Calculated properties

r2SCAN meta-GGA predicts that Sr₂Pd₃Al₄Si (P4̄m2) has a states at the Fermi level per eV per atom of its element (Sr 4d) of 0.58, a states at the Fermi level per eV per atom of its element (Pd 4d) of 0.21, a states at the Fermi level per eV per atom of its element (Al 3p) of 0.59 and a states at the Fermi level per eV per atom of its element (Si 3p) of 0.19.
r2SCAN+rVV10 predicts that BaRhSb (P2₁3) has a states at the Fermi level per eV per atom of its element (Ba 5d) of 0.16, a states at the Fermi level per eV per atom of its element (Rh 4d) of 0.27, a states at the Fermi level per eV per atom of its element (Sb 5s) of 0.012 and a states at the Fermi level per eV per atom of its element (Sb 5p) of 0.23.
r2SCAN meta-GGA predicts that Ca2PtAl4Ge2 (I4/mmm) has a states at the Fermi level per eV per atom of its element (Ca 3d) of 0.38, a states at the Fermi level per eV per atom of its element (Pt 5d) of 0.063, a states at the Fermi level per eV per atom of its element (Al 3p) of 0.052, a states at the Fermi level per eV per atom of its element (Ge 4s) of 0.010 and a states at the Fermi level per eV per atom of its element (Ge 4p) of 0.16.
r2SCAN meta-GGA predicts that LaPdPtIn (R3m) has a states at the Fermi level per eV per atom of its element (La 5d) of 0.62, a states at the Fermi level per eV per atom of its element (La 4f) of 0.085, a states at the Fermi level per eV per atom of its element (Pd 4d) of 0.16, a states at the Fermi level per eV per atom of its element (Pt 5d) of 0.21, a states at the Fermi level per eV per atom of its element (In 5s) of 0.040 and a states at the Fermi level per eV per atom of its element (In 5p) of 0.62.
r2SCAN+rVV10 gives NbTe₃ (Cmcm) a states at the Fermi level per eV per atom of its element (Nb 4d) of 0.51, a states at the Fermi level per eV per atom of its element (Te 5s) of 0.017 and a states at the Fermi level per eV per atom of its element (Te 5p) of 0.35.
r2SCAN meta-GGA predicts that Zr₂Ir₂Zn (Immm) has a states at the Fermi level per eV per atom of its element (Zr 4d) of 1.26, a states at the Fermi level per eV per atom of its element (Ir 5d) of 0.43 and a states at the Fermi level per eV per atom of its element (Zn 3d) of 0.020.
r2SCAN meta-GGA predicts that Co₃Ir₅ (Cmmm) has a states at the Fermi level per eV per atom of its element (Co 3d) of 0.83 and a states at the Fermi level per eV per atom of its element (Ir 5d) of 0.81.
r2SCAN meta-GGA gives Ag₃AuZn (C2/m) a states at the Fermi level per eV per atom of its element (Ag 4d) of 0.039, a states at the Fermi level per eV per atom of its element (Au 5d) of 0.063 and a states at the Fermi level per eV per atom of its element (Zn 3d) of 0.005.
r2SCAN meta-GGA predicts that Sc₄Pt₂AgGa (R3̄m) has a states at the Fermi level per eV per atom of its element (Sc 3d) of 0.65, a states at the Fermi level per eV per atom of its element (Pt 5d) of 0.22, a states at the Fermi level per eV per atom of its element (Ag 4d) of 0.061, a states at the Fermi level per eV per atom of its element (Ga 4s) of 0.033 and a states at the Fermi level per eV per atom of its element (Ga 4p) of 0.31.
r2SCAN meta-GGA predicts that CaNi₄Sb₁₂ (Im3̄) has a states at the Fermi level per eV per atom of its element (Ca 3d) of 0.32, a states at the Fermi level per eV per atom of its element (Ni 3d) of 0.81, a states at the Fermi level per eV per atom of its element (Sb 5s) of 0.11 and a states at the Fermi level per eV per atom of its element (Sb 5p) of 0.46.
r2SCAN meta-GGA gives Ca2MgPd3 (R-3m) a states at the Fermi level per eV per atom of its element (Ca 3d) of 0.24 and a states at the Fermi level per eV per atom of its element (Pd 4d) of 0.10.
r2SCAN meta-GGA predicts that B2 PdBe (Pm-3m) has a states at the Fermi level per eV per atom of its element (Pd 4d) of 0.46.
r2SCAN meta-GGA gives Mg₄NiAu₃ (P4/mmm) a states at the Fermi level per eV per atom of its element (Ni 3d) of 0.59 and a states at the Fermi level per eV per atom of its element (Au 5d) of 0.044.
r2SCAN meta-GGA predicts that V₂FePt (P4/mmm) has a states at the Fermi level per eV per atom of its element (V 3d) of 1.05, a states at the Fermi level per eV per atom of its element (Fe 3d) of 0.60 and a states at the Fermi level per eV per atom of its element (Pt 5d) of 0.25.
r2SCAN meta-GGA gives Hf₆ZnIn (P4/mmm) a states at the Fermi level per eV per atom of its element (Hf 5d) of 0.94, a states at the Fermi level per eV per atom of its element (Zn 3d) of 0.018, a states at the Fermi level per eV per atom of its element (In 5s) of 0.014 and a states at the Fermi level per eV per atom of its element (In 5p) of 0.16.
r2SCAN meta-GGA predicts that TaVP (Pnma) has a states at the Fermi level per eV per atom of its element (Ta 5d) of 0.56, a states at the Fermi level per eV per atom of its element (V 3d) of 0.97 and a states at the Fermi level per eV per atom of its element (P 3p) of 0.072.
r2SCAN meta-GGA gives Ni₂Rh₅Ir₂ (P1̄) a states at the Fermi level per eV per atom of its element (Ni 3d) of 1.07, a states at the Fermi level per eV per atom of its element (Rh 4d) of 1.19 and a states at the Fermi level per eV per atom of its element (Ir 5d) of 1.09.
r2SCAN meta-GGA predicts that Ag₂RuF₈ (C2/m) has a states at the Fermi level per eV per atom of its element (Ag 4d) of 0.35, a states at the Fermi level per eV per atom of its element (Ru 4d) of 0.018 and a states at the Fermi level per eV per atom of its element (F 2p) of 0.040.
r2SCAN meta-GGA predicts that V₂Rh₃Pd (Cmmm) has a states at the Fermi level per eV per atom of its element (V 3d) of 0.96, a states at the Fermi level per eV per atom of its element (Rh 4d) of 0.45 and a states at the Fermi level per eV per atom of its element (Pd 4d) of 0.34.
r2SCAN meta-GGA predicts that Sc₂HfRu₃ (P4/mmm) has a states at the Fermi level per eV per atom of its element (Sc 3d) of 0.36, a states at the Fermi level per eV per atom of its element (Hf 5d) of 0.42 and a states at the Fermi level per eV per atom of its element (Ru 4d) of 0.41.
r2SCAN meta-GGA predicts that Ca₄PtAg₃ (P4/mmm) has a states at the Fermi level per eV per atom of its element (Ca 3d) of 0.66, a states at the Fermi level per eV per atom of its element (Pt 5d) of 0.095 and a states at the Fermi level per eV per atom of its element (Ag 4d) of 0.028.
r2SCAN meta-GGA gives ZrPt₅ (Cmmm) a states at the Fermi level per eV per atom of its element (Zr 4d) of 0.26 and a states at the Fermi level per eV per atom of its element (Pt 5d) of 0.63.
r2SCAN meta-GGA gives ZrNi₆Al₆ (Immm) a states at the Fermi level per eV per atom of its element (Zr 4d) of 0.95, a states at the Fermi level per eV per atom of its element (Ni 3d) of 0.52 and a states at the Fermi level per eV per atom of its element (Al 3p) of 0.29.
r2SCAN meta-GGA gives Zr₃PtC (Cmcm) a states at the Fermi level per eV per atom of its element (Zr 4d) of 0.62, a states at the Fermi level per eV per atom of its element (Pt 5d) of 0.21 and a states at the Fermi level per eV per atom of its element (C 2p) of 0.084.